Computed values

r²SCAN on HSE06 geometries predicts that the point defect Rh_i in 4H-silicon carbide (4H polytype, charge +2, spin 1/2, about Cs symmetry, nucleus: Si with 4 C at 1.87 to 1.90 Å, 4.02 Å from the atom with the most spin, mean of 2 alike) (remark: the isotropic part lacks core polarization) has an isotropic ²⁹Si hyperfine coupling a of -13.2 MHz and an axial ²⁹Si hyperfine coupling b (A∥ = a + 2b) of -1.53 MHz.